DFT results

Calculations on 5-layer MoS2 with AbA BcB AbA BaB AcA stacking (stacking sequence read from the bottom up, capital letters denote anions) with HSE06 on r²SCAN+rVV10 geometries (remark: not checked against measurements) yield an E_CBM(K) − E_vac (top side) of -4.269 eV, a layer-projected weight of the conduction band minimum (CBM) on layer 1 from the bottom of 0.00 %, a layer-projected weight of the conduction band minimum (CBM) on layer 2 from the bottom of 0.00 %, a layer-projected weight of the conduction band minimum (CBM) on layer 3 from the bottom of 50 %, a layer-projected weight of the conduction band minimum (CBM) on layer 4 from the bottom of 50 % and a layer-projected weight of the conduction band minimum (CBM) on layer 5 from the bottom of 0.00 %.
With HSE06 on r²SCAN+rVV10 geometries, we obtain for a 5-layer stack of BN in Ab Ca Ab Bc Cb stacking (stacking sequence read from the bottom up, capital letters denote anions) (remark: not checked against measurements) an E_CBM at M w.r.t. the vacuum above the top surface of -0.988 eV, a layer-projected weight of the conduction band minimum (CBM) on layer 1 from the bottom of 1 %, a layer-projected weight of the conduction band minimum (CBM) on layer 2 from the bottom of 7 %, a layer-projected weight of the conduction band minimum (CBM) on layer 3 from the bottom of 23 %, a layer-projected weight of the conduction band minimum (CBM) on layer 4 from the bottom of 44 % and a layer-projected weight of the conduction band minimum (CBM) on layer 5 from the bottom of 25 %.